At the r²SCAN-L level, PbGe5Si2 (Pmm2) (remark: doubtful: it includes the strain energy of another functional's geometry) shows an energy of formation of 0.1 eV per atom.
According to HSE06 hybrid DFT, TiHfZn4 (F-43m) (on the lattice of TiNbZn4) has a computed band gap of 0.0 eV.